SnSi7 (#156), indium-on-silicon substitution (InSi) (site 1 of 7), 1 out of 28 by rSCAN (remark: doubtful: it includes the strain energy of another functional's geometry) -> substitution energy 0.87 eV
B2 cesium bromide, tellurium-on-bromine substitution (TeBr), 1 out of 16 by r2SCAN (remark: doubtful: it includes the strain energy of another functional's geometry) -> substitution energy 3.39 eV
C15 HfZn2, zirconium-on-hafnium substitution (ZrHf), 1 out of 8 by PBEsol -> substitution energy -0.21 eV
Pd2Te2SeS (P3m1), N substituting for Se (site 2 of 2), 1 in 6 by SevenNet-0 (machine-learned potential) (remark: doubtful: it includes the strain energy of another functional's geometry) -> substitution energy 3.89 eV
GaAl3N4 (#26), indium-on-aluminum substitution (InAl) (site 1 of 3), 1 out of 12 by LDA (remark: doubtful: it includes the strain energy of another functional's geometry) -> substitution energy 3.69 eV
chalcopyrite ZnSiAs2 (I-42d), Sb substituting for Si, 1 in 8 by r2SCAN -> substitution energy 1.64 eV
SrGa2 (P6/mmm), Ta substituting for Sr, 1 in 8 by SevenNet-l3i5 (machine-learned potential) (remark: doubtful: it relaxed to a cell whose proportions differ from the given one's by over 8%) -> substitution energy 2.58 eV
HfSiO4 (hafnium silicate) (#216), gallium-on-silicon substitution (GaSi), 1 out of 4 by PBEsol (remark: doubtful: it includes the strain energy of another functional's geometry) -> substitution energy 6.16 eV
Mn2TiSnO6 (#146), indium-on-titanium substitution (InTi), 1 out of 4 by r2SCAN (remark: doubtful: it includes the strain energy of another functional's geometry) -> substitution energy 4.92 eV
CSi5 (#156), cobalt-on-silicon substitution (CoSi) (site 2 of 5), 1 out of 20 by SevenNet-l3i5 (machine-learned potential) -> substitution energy 0.27 eV
Si3Se2O4 (#5), boron-on-silicon substitution (BSi) (4-fold site), 1 out of 9 by PET-OMat-S (machine-learned potential) -> substitution energy 1.86 eV
MoCSi (#107), aluminum-on-carbon substitution (AlC), 1 out of 9 by r2SCAN -> substitution energy -2.40 eV
K2PdCl4 (potassium tetrachloropalladate(II)) (#123), bismuth-on-palladium substitution (BiPd), 1 out of 4 by PET-OMat-S (machine-learned potential) -> substitution energy -0.48 eV
Ge2SbAsTe5 (#156), silicon-on-germanium substitution (SiGe) (site 2 of 2), 1 out of 8 by LDA (remark: doubtful) -> substitution energy 0.50 eV
LuTaO4 (lutetium tantalate) (#13), zirconium-on-tantalum substitution (ZrTa), 1 out of 4 by MACE-MPA-0+D3(BJ) (machine-learned potential) (remark: doubtful: this method may have relaxed the cell to another structure than the given one) -> substitution energy 0.69 eV
Ta2NbC3 (P-3m1), Ti substituting for Nb, 1 in 4 by PBE -> substitution energy -0.83 eV
rock-salt PbSe (Fm-3m), As substituting for Se, 1 in 16 by PET-OMat-S (machine-learned potential) -> substitution energy 1.44 eV
CoNi3Si8 (#221), antimony-on-silicon substitution (SbSi), 1 out of 16 by PBE -> substitution energy 1.90 eV
CsEuSi4 (#47), indium-on-silicon substitution (InSi) (8-fold site), 1 out of 16 by PBEsol -> substitution energy 0.31 eV
Hf2S2SeTe (#156), bismuth-on-tellurium substitution (BiTe), 1 out of 4 by r2SCAN (remark: doubtful: it includes the strain energy of another functional's geometry) -> substitution energy 1.58 eV
CSi7 (#146), arsenic-on-silicon substitution (AsSi) (site 2 of 3), 1 out of 28 by SevenNet-0 (machine-learned potential) -> substitution energy 0.20 eV
HfNbS4 (P-3m1), Ta substituting for Hf, 1 in 4 by r2SCAN+D3(BJ) -> substitution energy 1.97 eV
B1 titanium carbide, scandium-on-titanium substitution (ScTi), 1 out of 16 by LDA (remark: doubtful: it includes the strain energy of another functional's geometry) -> substitution energy 1.29 eV
Ga2NP (#115), sulfur-on-nitrogen substitution (SN), 1 out of 8 by MACE-MPA-0 (machine-learned potential) -> substitution energy -1.32 eV